Calculated properties

Measurements on TiO2 (rutile, P42/mnm) find a mean surface energy of 2.2 J/m² (surface enthalpy). At the PBEsol level, a (0 0 1) slab of baddeleyite-type TiO2 (space group P21/c, no. 14) (7.4 Å slab) (remark: doubtful: the reference from which the result counts may be unsound) shows a surface energy of 0.89 J/m².
As measured, Ta (Im-3m) has a mean surface energy of 2.5 J/m² (at the melting point). At the EAM (force field) level, the (001) surface of Ta (space group Im-3m) (10.0 Å film) shows a surface energy of 2.28 J/m².